Calculations on As substituting for P at the (111) coherent twin boundary in boron phosphide in F-43m (rotational twin, defect charge q = 0) with r2SCAN (VASP) yield a closest arsenic–boron contact at the position nearest the plane of the fault of 2.041 Å, an As off-site displacement (site nearest the fault plane) of 0.00 Å, a QTAIM charge of As at a site remote from the fault of -0.2 e, a shortest As–B bond length far from the fault of 2.038 Å, a distance of the As atom from its ideal site in the bulk-like region far from the fault of 0.00 Å and a relaxation volume far from the fault of 3.8 Å^3.